DFT results

compound  case  functional  remark  result
CO adsorbed on Ru(0001) precovered with 3.9 N per nm²  1.02 nm² cell  rev-vdW-DF2  the search may have missed a lower arrangement of the layer  Bader net charge Q_ads -0.18 e; ΔΦ (after minus before adsorption) 0.15 eV; maximum harmonic vibrational wavenumber of the adsorbate 1979 cm⁻¹
hexafluoroacetylacetone (enol) adsorbed on bare θ-TaN(0001), ending in Ta  coverage 1.12 per nm², intact  r2SCAN+rVV10  the surface is metastable, as it has a lower form; at best metastable, as a reacted form is lower in r2SCAN+rVV10  sum of the net atomic Bader charges over the adsorbate -2.11 e; change in surface work function due to the adsorbate -0.27 eV
CH3CH(CH3)NCHCH(ads) on NiSi(111) with Ni/Si termination  -  rev-vdW-DF2  -  Bader net charge Q_ads -1.44 e; change in work function due to adsorption of one adsorbate per 1.16 nm² -1.03 eV; maximum harmonic vibrational wavenumber of the adsorbate 3028 cm⁻¹
BuSH adsorbed on hydroxylated monoclinic HfO2(-111), with 2.3 terminal OH and 2.3 bridging OH per nm²  coverage 0.76 per nm², intact  r2SCAN+rVV10  -  sum of the net atomic Bader charges over the adsorbate 0.04 e; adsorbate-induced shift of the vacuum level -0.29 eV
CH2NH2 adsorbate on Co(0001)  -  rev-vdW-DF2  -  Bader net charge Q_ads -0.18 e; change in work function due to adsorption of one adsorbate per 0.85 nm² -1.15 eV; maximum harmonic vibrational wavenumber of the adsorbate 3436 cm⁻¹
Ti(C2H4)(CH3)Cl2 on Al-terminated γ-TiAl(110)  -  rev-vdW-DF2  -  Bader net charge Q_ads -2.36 e; change in work function due to adsorption of one adsorbate per 1.37 nm² 0.05 eV; maximum harmonic vibrational wavenumber of the adsorbate 3010 cm⁻¹
CCHCHCHCHCO adsorbate on Rh(111)  -  rev-vdW-DF2  -  Bader net charge Q_ads -0.74 e; change in work function due to adsorption of one adsorbate per 1.01 nm² -0.63 eV; maximum harmonic vibrational wavenumber of the adsorbate 3035 cm⁻¹
MeNH2 adsorbed on bare Ir(111)  coverage 0.98 per nm², intact  r2SCAN+rVV10  -  sum of the net atomic Bader charges over the adsorbate 0.22 e; change in surface work function due to the adsorbate -1.16 eV